DFT results

Compound & Symmetry & System & Theory & Remark & Result & experimental value \\
\hline
Na$_{6}$SiWO$_{8}$ & P2, No. 3 & +0.5% isotropic strain within the (100) plane & r2SCAN meta-GGA & doubtful & directionally averaged hole effective mass (harmonic mean) 3.207 m0 & - \\
HfTiZr2O8 & I-42m & - & DFT (PBE) & - & directionally averaged hole effective mass (harmonic mean) 1.678 m0 & - \\
forsterite (Mg2SiO4) & Pnma & +1.6% uniaxial strain along [100] & DFT (PBEsol) & - & directionally averaged hole effective mass (harmonic mean) 2.187 m0; strain energy E$_{s}$ 1.201 meV atom⁻¹; longitudinal stress in uniaxial tension (+) or compression (−) 2.562 GPa & - \\
antiperovskite trisodium oxybromide & - & - & PBE+D3 & - & directionally averaged hole effective mass (harmonic mean) 1.431 m0 & - \\
HgPbS$_{2}$ & R3m, No. 160 & - & GLLB-SC & - & directionally averaged hole effective mass (harmonic mean) 0.824 m0 & - \\
CdI2-type hafnium(IV) sulfide & - & - & PBE+D3(BJ) & - & directionally averaged hole effective mass (harmonic mean) 0.641 m0 & - \\
ordered SnS$_{0.5}$Se$_{1.5}$ & P$\bar{3}$m1, No. 164 & - & PBE+D3(BJ) & doubtful & directionally averaged hole effective mass (harmonic mean) 1.447 m0 & - \\
ordered YIn$_{0.5}$Ga$_{0.5}$O$_{3}$ & R3, No. 146 & at a pressure of 16 GPa & r2SCAN meta-GGA & doubtful & directionally averaged hole effective mass (harmonic mean) 2.335 m0 & - \\
AuNaCs$_{2}$Cl$_{6}$ & I4/mmm, No. 139 & - & PBE+D3 & doubtful & directionally averaged hole effective mass (harmonic mean) 2.360 m0 & - \\
rhombohedral perovskite lanthanum aluminium oxide & - & +2% isotropic strain within the (11$\bar{2}$0) plane & DFT (PBEsol) & - & directionally averaged hole effective mass (harmonic mean) 1.337 m0; strain energy E$_{s}$ 9.382 meV atom⁻¹; mean biaxial stress (tension positive) 7.335 GPa & - \\
NbY$_{3}$O$_{7}$ & Cmmm, No. 65 & at a pressure of 20 GPa & r2SCAN meta-GGA & - & directionally averaged hole effective mass (harmonic mean) 1.471 m0 & - \\
ScAlN2 & R-3m & - & DFT-LDA & - & directionally averaged hole effective mass (harmonic mean) 0.488 m0 & - \\
beta-trigermanium tetranitride & P6$_{3}$/m, No. 176 & ε_[0001] = +3%, uniaxial & DFT (PBE) & - & directionally averaged hole effective mass (harmonic mean) 1.440 m0; strain energy E$_{s}$ 11.50 meV atom⁻¹; longitudinal stress in uniaxial tension (+) or compression (−) 9.367 GPa & - \\
chalcopyrite magnesium silicon arsenide & I$\bar{4}$2d, No. 122 & - & PW91 & - & directionally averaged hole effective mass (harmonic mean) 0.213 m0 & - \\
ordered AlP$_{0.5}$As$_{0.5}$ & R3m, No. 160 & - & PBE+D3 & - & directionally averaged hole effective mass (harmonic mean) 0.283 m0 & - \\
ordered Cd$_{0.5}$Zn$_{0.5}$Te & P3m1, No. 156 & at a pressure of 6 GPa & DFT (PBE) & - & directionally averaged hole effective mass (harmonic mean) 0.231 m0 & - \\
ZnMg$_{6}$O$_{7}$ & R$\bar{3}$m, No. 166 & under uniaxial strain of +1.6% in the [0001] direction, other dimensions fixed & DFT (PBE) & - & directionally averaged hole effective mass (harmonic mean) 1.557 m0; strain energy E$_{s}$ 2.351 meV atom⁻¹; longitudinal stress in uniaxial tension (+) or compression (−) 5.189 GPa & - \\
ordered AlP$_{0.5}$Sb$_{0.5}$ & R3m, No. 160 & shear strain of +3.6% between the [1$\bar{1}$00] and [11$\bar{2}$0] directions & DFT (PBEsol) & doubtful: the gap is so narrow that the bands may be inverted & directionally averaged hole effective mass (harmonic mean) 0.223 m0 & - \\
B3NP2 & Imm2 & +1% biaxial strain in the (100) plane & DFT (PBE) & - & directionally averaged hole effective mass (harmonic mean) 0.292 m0 & - \\
Pb2TiSnO6 & Pmm2 & +1.12% shear strain between [100] and [001] & DFT (PBEsol) & - & directionally averaged hole effective mass (harmonic mean) 0.564 m0; strain energy E$_{s}$ -0.553 meV atom⁻¹; shear stress component -0.176 GPa & - \\
ordered W$_{0.25}$Mo$_{0.75}$Se$_{0.5}$Te$_{1.5}$ & P3m1, No. 156 & -2.4% isotropic strain within the (0001) plane & rVV10 & - & directionally averaged hole effective mass (harmonic mean) 0.804 m0; strain energy E$_{s}$ 13.96 meV atom⁻¹; mean biaxial stress (tension positive) -3.877 GPa & - \\
antifluorite dipotassium selenide & - & - & r2SCAN meta-GGA & doubtful & directionally averaged hole effective mass (harmonic mean) 3.151 m0 & - \\
CHfSiO6 & P1 & +3% biaxial strain in the (100) plane & SCAN & - & directionally averaged hole effective mass (harmonic mean) 2.401 m0 & - \\
ordered In$_{0.2}$Ga$_{0.4}$Al$_{0.4}$As & Cm, No. 8 & - & DFT (PBEsol) & - & directionally averaged hole effective mass (harmonic mean) 0.096 m0 & - \\
ScLaSi$_{2}$O$_{7}$ & C2, No. 5 & lattice fixed to that of LaLuSi$_{2}$O$_{7}$ & vdW-DF-cx & doubtful & directionally averaged hole effective mass (harmonic mean) 2.132 m0 & - \\
3C-SiC & F-43m & +3% biaxial strain in the (111) plane & DFT (PBEsol) & - & directionally averaged hole effective mass (harmonic mean) 0.498 m0 & unstrained SiC (3C, F-43m): hole mass 0.45 m_e \\
ordered W$_{0.25}$Mo$_{0.75}$S$_{2}$ & P$\bar{6}$m2, No. 187 & under uniaxial strain of +1.5% in the [11$\bar{2}$0] direction, other dimensions fixed & GFN1-xTB (tight binding) & - & directionally averaged hole effective mass (harmonic mean) 0.996 m0 & - \\
NbNaSe$_{2}$ & P6$_{3}$/mmc, No. 194 & -1.2% isotropic strain within the (0001) plane & DFT-LDA & doubtful & directionally averaged hole effective mass (harmonic mean) 0.826 m0 & - \\
SnSrS$_{3}$ & Pnma, No. 62 & under uniaxial strain of +4.5% in the [100] direction, other dimensions fixed & DFT (PBE) & - & directionally averaged hole effective mass (harmonic mean) 0.829 m0 & - \\
SnMg$_{4}$O$_{5}$ & R$\bar{3}$m, No. 166 & lattice fixed to that of Mg$_{4}$ZnO$_{5}$ & DFT (PBE) & - & directionally averaged hole effective mass (harmonic mean) 1.330 m0 & - \\
ordered GaSe$_{0.5}$S$_{0.5}$ & P3m1, No. 156 & -3% isotropic strain within the (0001) plane & PBE+D3(BJ) & - & directionally averaged hole effective mass (harmonic mean) 0.370 m0; strain energy E$_{s}$ 17.52 meV atom⁻¹; mean biaxial stress (tension positive) -4.104 GPa & - \\
Li$_{6}$AsPO$_{8}$ & P23, No. 195 & - & vdW-DF & - & directionally averaged hole effective mass (harmonic mean) 2.148 m0 & - \\